Calculated properties

Compound	Space group	Case	Theory	Remark	Result
hexagonal LiPt3B (lithium platinum boride)	P-62m	r2SCAN structure	LAK	-	ρλ along the a axis at constant λ 27.4 ×10⁻¹⁶ Ω m²; ρλ along the c axis at constant λ 6.36 ×10⁻¹⁶ Ω m²; ratio λ/⟨σ⟩ of mean free path to direction-averaged conductivity (constant λ) 13.0 ×10⁻¹⁶ Ω m²
amorphous HfO2 with 6.7 OH per nm²	-	reaction [C4H9O3P]H* + MoO2Cl2 → [C4H9O3P]MoO2Cl* + HCl at a full inhibitor layer of butylphosphonic acid (bound by BuPO3H2 + OH* → PC4H10O3* + H2O; 3.3 per nm²), 1.19 nm² cell	r²SCAN+rVV10	not checked against measurements; an unconfirmed saddle; one patch of a glass that a learned potential made	E_TS relative to the separated reactants -0.02 eV; energy barrier with respect to the adsorbed state 0.75 eV
complexation reaction [Ru(HO2)(OH)3(H2O)2] + H2O2 ⇌ [Ru(HO2)2(OH)2(H2O)2] + H2O in aqueous medium	-	ligand, in any protonation state: peroxide	PBE0-D3(BJ)/SMD//B3LYP-D4 with 12 explicit outer waters	not checked against measurements, and ωB97M-V/SMD's mean absolute error on binding constants is 1.8 log units	log K_eq at 25 °C 6.6
Co monomer on Mo(100)	-	-	transition-state theory on PBEsol	the same calculation in r2SCAN+rVV10 missed its lab check on barriers; functionals disagree on its spin; the prefactor is assumed, and may be tenfold off	single-path rate of place exchange between adatom and surface atom at 25 °C 4.6e-06 s⁻¹; single-path rate of place exchange between adatom and surface atom at 100 °C 0.018 s⁻¹; single-path rate of place exchange between adatom and surface atom at 250 °C 230 s⁻¹; single-path rate of place exchange between adatom and surface atom at 400 °C 42000 s⁻¹